Computed values

Q: What does PET-OMat-S (machine-learned potential) give for a (100) slab of tetragonal sodium iron arsenide (NaFeAs) [P4/nmm, no. 129] (9.7 Å film)?
A: The specific surface energy is 0.7 J m-2.

Q: What does PET-OMAD-S (machine-learned potential) give for the (10-10) surface of AuCuGe2 [P-3m1] (13.7 Å film)?
A: The specific surface energy is 0.8 J m-2.

Q: What does rigid-ion Morse (force field) give for a (110) slab of tetragonal silicon dioxide (SiO2) [I-4, no. 82] (12.5 Å film) (remark: doubtful)?
A: The specific surface energy is 1.8 J m-2.
In the lab, SiO2 (amorphous) shows a mean surface energy of 0.27 J/m² (surface enthalpy).

Q: What does MACE-MPA-0 (machine-learned potential) give for beta-tin(IV) nitride (0001) (3.4 Å film)?
A: The specific surface energy is 0.8 J m-2.

Q: What does PBEsol give for the (110) surface of TiRuO4 [I41md] (6.9 Å film)?
A: The specific surface energy is 1.4 J m-2.

Task: estimate the PBE result for tetragonal Cr2Nb2CN (110) [P4mm, no. 99] (4.3 Å film) (remark: doubtful: it includes the strain energy of another functional's geometry).
Answer: specific surface energy 2.0 J m-2

Task: estimate the AM05 result for rhombohedral Al2Ga3Sb5 (11-20) [R3m, no. 160] (8.8 Å film) (remark: doubtful: it includes the strain energy of another functional's geometry).
Answer: specific surface energy 0.5 J m-2

Q: What does r2SCAN+rVV10 give for a (001) slab of high-temperature clinoenstatite (magnesium metasilicate) [C2/c, no. 15] (4.9 Å film) (remark: doubtful: it includes the strain energy of another functional's geometry)?
A: The specific surface energy is 1.4 J m-2.

Task: estimate the PET-OMat-S (machine-learned potential) result for orthorhombic Ni2CoMn (110) [Pmmm, no. 47] (6.1 Å film) (remark: not the ground state).
Answer: specific surface energy 2.0 J m-2

Task: estimate the PBE result for trigonal AlInNSb (11-20) [P3m1, no. 156] (3.9 Å film).
Answer: specific surface energy 0.1 J m-2

Q: What does r²SCAN give for B32 lithium aluminide (110) (4.5 Å film) (remark: doubtful: it includes the strain energy of another functional's geometry)?
A: The specific surface energy is 0.7 J m-2.

Task: estimate the r2SCAN+rVV10+SOC result for orthorhombic PtHfGe2 (100) [Pmn21, no. 31] (5.7 Å film) (remark: doubtful: it includes the strain energy of another functional's geometry).
Answer: specific surface energy 1.7 J m-2

Q: What does MACE-MPA-0 (machine-learned potential) give for a (110) slab of orthorhombic titanium aluminide (TiAl) [Pmmm, no. 47] (7.1 Å film)?
A: The specific surface energy is 1.3 J m-2.

Q: What does PBE give for rhombohedral GaInPAs (11-20) [R3m, no. 160] (4.1 Å film)?
A: The specific surface energy is 0.4 J m-2.

Task: estimate the PBEsol result for the (111) surface of vacancy-ordered double perovskite Rb2TiCl6 [Fm-3m] (11.4 Å film).
Answer: specific surface energy 0.1 J m-2

Q: What does r²SCAN give for orthorhombic NiFeB2 (010) [Pmn21, no. 31] (20.8 Å film) (remark: doubtful)?
A: The specific surface energy is 2.6 J m-2.